formula  symmetry  case  method  strain energy [meV per atom]  avg. in-plane stress (+ = tension) [GPa]
O4SiTi  #65  +1% biaxial (001) strain at constant perpendicular cell length  PET-OMat-S (machine-learned potential)  2.818  4.721